Computed values

| Formula | Space group | Functional | Result |
|---|---|---|---|
| orthorhombic Sn₄N | Cmce, No. 64 | r²SCAN | calculated Eg 0.00 eV |
| monoclinic C₁₀H₈N₂Te₂ | P2₁/c, No. 14 | LDA | effective mass of electrons 1.76 m_0 |